## AsLu2O8P [I-4m2, tetragonal], -1.6% biaxial strain in the (100) plane
DFT-PBE results
calculated band gap: 4.5 eV